Compound & Method & Remark & log₁₀ K$_{bind}$ (25 °C) \\
\hline
NH$_3$ binding to [Bi(NH$_3$)$_2$(H$_2$O)$_6$]³⁺ in water (giving [Bi(NH$_3$)$_3$(H$_2$O)$_5$]³⁺ + H$_2$O) & r2SCAN-D4/SMD//B3LYP-D4 with 12 explicit outer waters & the same calculation in ωB97M-V/SMD missed its lab check; the method's mean absolute error on like measurements is 2.9 log units & 1.0 \\